## Y,Ta-codoped polar orthorhombic Hf0.5Zr0.5O2 (Pca2₁) with 6.25% Y and 6.25% Ta on the cation sites, (001) film at -2% biaxial strain, one quasi-random Hf14Zr14Y2Ta2O64 cell
r²SCAN+rVV10 results
average bond length of Ta: 2.036 Å